1. Ti₃VC₂N₂ (No. 166): PET-OMAD-S (machine-learned potential) second-order elastic constant C44 198.8 GPa
2. Zn2STe (P3m1): PET-MAD-S 1.6 (machine-learned potential) second-order elastic constant C44 24.71 GPa, polycrystalline Poisson's ratio ν (Hill average) 0.290, longitudinal sound speed in the polycrystalline material 4.350 km/s, polycrystalline transverse sound velocity 2.365 km/s, elastic Debye temperature θD 272.6 K
3. Hg₅Zn₃S₇Se (No. 156): Stillinger-Weber (force field) second-order elastic constant C44 23.71 GPa, polycrystalline Poisson's ratio ν (Hill average) 0.346, longitudinal sound speed in the polycrystalline material 4.130 km/s, polycrystalline transverse sound velocity 2.005 km/s, elastic Debye temperature θD 234.7 K
4. Hf₆C₅N (No. 164): SevenNet-0 (machine-learned potential) second-order elastic constant C44 160.4 GPa, polycrystalline Poisson's ratio ν (Hill average) 0.266, longitudinal sound speed in the polycrystalline material 5.876 km/s, polycrystalline transverse sound velocity 3.317 km/s, elastic Debye temperature θD 474.4 K
5. Hf₃Si₃N₈ (No. 146): MACE-MPA-0 (machine-learned potential) second-order elastic constant C44 73.23 GPa, polycrystalline Poisson's ratio ν (Hill average) 0.294, longitudinal sound speed in the polycrystalline material 5.877 km/s, polycrystalline transverse sound velocity 3.172 km/s, elastic Debye temperature θD 465.7 K
6. Li₂FeCoP₂ (No. 115): PET-OMat-S (machine-learned potential) second-order elastic constant C44 34.04 GPa
7. Cd₂Zn₃S₃Se₂ (No. 160): Stillinger-Weber (force field) second-order elastic constant C44 31.32 GPa
8. SnGe (P63mc): DFT (LDA) second-order elastic constant C44 27.26 GPa, polycrystalline Poisson's ratio ν (Hill average) 0.255, calculated Vickers hardness (empirical relation) 5.068 GPa, longitudinal sound speed in the polycrystalline material 4.219 km/s, polycrystalline transverse sound velocity 2.421 km/s, elastic Debye temperature θD 264.5 K
9. Mn₂FeNi (No. 123): MACE-MPA-0 (machine-learned potential) second-order elastic constant C44 130.4 GPa, polycrystalline Poisson's ratio ν (Hill average) 0.290, longitudinal sound speed in the polycrystalline material 5.277 km/s, polycrystalline transverse sound velocity 2.872 km/s, elastic Debye temperature θD 416.4 K
10. palladium (Pd) (No. 225): DFT-PBE second-order elastic constant C44 63.15 GPa, polycrystalline Poisson's ratio ν (Hill average) 0.383, longitudinal sound speed in the polycrystalline material 4.412 km/s, polycrystalline transverse sound velocity 1.921 km/s, elastic Debye temperature θD 260.1 K; vs experiment: C44 71.7 GPa (fcc, 298 K), Poisson's ratio 0.39 (fcc), longitudinal speed of sound 4540 m/s (fcc, 293 K), transverse speed of sound 1900 m/s, or 1.9 km/s (fcc), Debye temperature 274 K (fcc)
11. fcc platinum: DFT-PBE second-order elastic constant C44 74.02 GPa, polycrystalline Poisson's ratio ν (Hill average) 0.386, longitudinal sound speed in the polycrystalline material 4.014 km/s, polycrystalline transverse sound velocity 1.730 km/s, elastic Debye temperature θD 232.4 K; vs experiment: C44 76.5 GPa (fcc), Poisson's ratio 0.39, longitudinal speed of sound 3.96 km/s (polycrystal, 293 K), transverse speed of sound 1730 m/s (293 K), Debye temperature 230 K (fcc)
12. 2H-carborundum, started as wurtzite: Tersoff (force field) second-order elastic constant C44 175.9 GPa, E − E(P63mc) 0.00 meV per atom
13. SnGeSi8C10 (R3m): PET-MAD-S 1.6 (machine-learned potential) second-order elastic constant C44 133.0 GPa
14. lead chloroplatinate (PbPtCl₆) (No. 166): SevenNet-l3i5 (machine-learned potential) (remark: doubtful: it relaxed to a cell whose proportions differ from the given one's by over 8%) second-order elastic constant C44 5.72 GPa, polycrystalline Poisson's ratio ν (Hill average) 0.328, longitudinal sound speed in the polycrystalline material 2.402 km/s, polycrystalline transverse sound velocity 1.216 km/s, elastic Debye temperature θD 128.1 K
15. rock-salt zirconium(III) nitride: DFT-PBE second-order elastic constant C44 119.9 GPa, polycrystalline Poisson's ratio ν (Hill average) 0.251, longitudinal sound speed in the polycrystalline material 7.941 km/s, polycrystalline transverse sound velocity 4.581 km/s, elastic Debye temperature θD 656.6 K; vs experiment: C44 138 GPa (rock salt), Poisson's ratio 0.25, Debye temperature 515 K (calorimetric)
16. Ca₆ZnCoTi₂O₁₂ (No. 155): rigid-ion Morse (force field) second-order elastic constant C44 54.30 GPa
17. B2 WMo (Pm-3m): vdW-DF-C09 second-order elastic constant C44 133.0 GPa, polycrystalline Poisson's ratio ν (Hill average) 0.296, longitudinal sound speed in the polycrystalline material 5.820 km/s, polycrystalline transverse sound velocity 3.134 km/s, elastic Debye temperature θD 416.5 K
18. Ta6ZrSiC4 (P-6m2): MACE-MPA-0 (machine-learned potential) second-order elastic constant C44 50.24 GPa
19. VCr₃Si₄ (No. 146): PET-OMat-S (machine-learned potential) second-order elastic constant C44 103.5 GPa
20. HfTi₃VN₅ (No. 160): SevenNet-l3i5 (machine-learned potential) second-order elastic constant C44 133.6 GPa
21. K3As (P63/mmc): DFT-PBEsol second-order elastic constant C44 5.25 GPa, polycrystalline Poisson's ratio ν (Hill average) 0.292, longitudinal sound speed in the polycrystalline material 3.275 km/s, polycrystalline transverse sound velocity 1.775 km/s, elastic Debye temperature θD 177.7 K
22. Ga₃PAsSb (No. 156), on the lattice of In3PAsSb: DFT-PBEsol second-order elastic constant C44 25.55 GPa
23. NbGaP (P-62m): MACE-MPA-0 (machine-learned potential) second-order elastic constant C44 21.72 GPa
24. Mo3Nb3CN5 (P4mm): PET-OMat-S (machine-learned potential) second-order elastic constant C44 33.29 GPa, polycrystalline Poisson's ratio ν (Hill average) 0.360